DFT results

At the HSE06@PBE level, a 2D slab of 2H ε-GaSe (4-layer-thick film) shows a conduction band minimum below the vacuum level of 3.8 eV. Measurements on GaSe (phase not stated) find an electron affinity of 3.35 eV.
At the DFT-PBEsol level, the (1 0 0) HfO2 surface (P4_2/nmc) (d_slab = 3.6 Å) shows a conduction band minimum below the vacuum level of 2.3 eV. Measurements on HfO2 (phase not stated) find an electron affinity of 2.5 eV.
According to RPBE, a sheet of CaH4CdO4 has a conduction band minimum below the vacuum level of 1.5 eV.
According to DFT (LDA), a sheet of 2H-WTe2 (P63/mmc) (4 layers) has a conduction band minimum below the vacuum level of 4.0 eV.
At the PBE+D3(BJ) level, the (10-10) ZnTe surface (P6_422) (d_slab = 13.5 Å) shows a conduction band minimum below the vacuum level of 4.1 eV. Experiment gives ZnTe (zincblende, F-43m) an electron affinity of 3.53 eV.
At the DFT (LDA) level, a 2D slab of PtS2 (P-3m1) (3-layer-thick film) shows a conduction band minimum below the vacuum level of 4.8 eV.
According to DFT-PBEsol, the (110) surface of AgInTe2 (I-42d) (6.8 Å film) has a conduction band minimum below the vacuum level of 4.4 eV.
At the rSCAN level, a 2D slab of Hf2TiS6 (C2/m) (2-layer-thick film) shows a conduction band minimum below the vacuum level of 5.7 eV.
According to DFT-r2SCAN, the (0 0 1) alpha-cristobalite SiO2 surface (d_slab = 8.8 Å) has a conduction band minimum below the vacuum level of 4.3 eV. In experiments on SiO2 (amorphous), the electron affinity is 0.9 eV (300 K, approximate).
At the DFT-PBE level, the (11-20) Ga3AsSb2 surface (P3m1) (d_slab = 6.3 Å) shows a conduction band minimum below the vacuum level of 4.5 eV.
According to DFT (LDA), a 2D slab of ordered W0.5Mo0.5Te2 (Cm) (1L) has a conduction band minimum below the vacuum level of 4.0 eV.
According to LAK, the (11-20) surface of SnGe2S3 (P3m1) (7.7 Å film) has a conduction band minimum below the vacuum level of 3.6 eV.
According to r2SCAN+D3(BJ), a 2D slab of 3R-MoS2 (1L) has a conduction band minimum below the vacuum level of 4.3 eV. When MoS2 (P63/mmc) is measured, the electron affinity is 4 eV.
At the PW91 level, the (110) surface of Al2PAs (Pmn21) (10.2 Å film) shows a conduction band minimum below the vacuum level of 3.8 eV.
According to DFT-PBEsol, a (101) surface slab of GeO2 (thickness: approx. 7 Å) has a conduction band minimum below the vacuum level of 5.1 eV.
According to revPBE+D3, the (11-20) NaAuSe surface (P6_3/mmc) (d_slab = 4.4 Å) has a conduction band minimum below the vacuum level of 2.8 eV.
At the RPBE level, the (11-20) Ge5Si surface (P3m1) (4.0-Å-thick slab passivated with hydrogen) shows a conduction band minimum below the vacuum level of 3.0 eV.
At the optB86b-vdW level, the (1 0 0) alpha-NaN3 surface (d_slab = 17.7 Å) shows a conduction band minimum below the vacuum level of 1.6 eV.
At the DFT-PBE level, the (11-20) ordered GaP0.8As0.2 surface (R3m) (d_slab = 5.9 Å) shows a conduction band minimum below the vacuum level of 4.9 eV.
At the DFT-PBEsol level, the (11-20) surface of AlBNP (P3m1) (6.3 Å film) shows a conduction band minimum below the vacuum level of 3.5 eV.
According to DFT-HSE06, the (1 0 0) ordered Mg0.5Zn0.5Te surface (Pmn2_1) (d_slab = 8.9 Å) has a conduction band minimum below the vacuum level of 3.1 eV.
At the HSE06@PBE level, a 2D slab of MoSSe (Pnma) (3-layer-thick film) shows a conduction band minimum below the vacuum level of 3.7 eV.
According to DFT-PBE, the (10-10) surface of wurtzite GaAs (P63mc) (10.4 Å film) has a conduction band minimum below the vacuum level of 3.7 eV. When GaAs (F-43m) is measured, the electron affinity is 4.07 eV (300 K).
According to DFT-PBE, the (0 1 0) M-type LuTaO4 surface (C2/c) (d_slab = 10.9 Å) has a conduction band minimum below the vacuum level of 3.5 eV.
At the DFT-PBEsol level, the (110) surface of zinc-blende GaN (F-43m) (9.5 Å film) shows a conduction band minimum below the vacuum level of 4.2 eV. In experiments on GaN (P63mc), the electron affinity is 4.07 eV.
At the DFT-r2SCAN level, the (0 1 0) Ta2O5 surface (Pmmn) (d_slab = 13.1 Å) shows a conduction band minimum below the vacuum level of 4.3 eV. Experiment gives Ta2O5 (phase not stated) an electron affinity of 3.3 eV.
According to DFT-PBEsol, the (010) surface of GeSiO4 (Cmmm) (12.3 Å film) has a conduction band minimum below the vacuum level of 5.6 eV.
At the DFT-PBEsol level, the (11-20) surface of CuPt-ordered InGaSb2 (R3m) (8.9 Å film) shows a conduction band minimum below the vacuum level of 4.0 eV.
According to DFT-HSE06, the (1 1 0) chalcopyrite AgAlS2 surface (d_slab = 4.0 Å) has a conduction band minimum below the vacuum level of 3.2 eV.
According to DFT-PBEsol, the (001) surface of Al4SiO8 (C2/m) (14.8 Å film) has a conduction band minimum below the vacuum level of 4.0 eV.
According to PBE0@PBE, the (1 1 0) HfSiO4 surface (F-43m) (d_slab = 8.7 Å) has a conduction band minimum below the vacuum level of 4.3 eV.
At the TPSS level, a sheet of BN (Fmm2) (5 layers) shows a conduction band minimum below the vacuum level of 1.4 eV. In experiments on BN (cubic, F-43m), the electron affinity is -0.3 eV.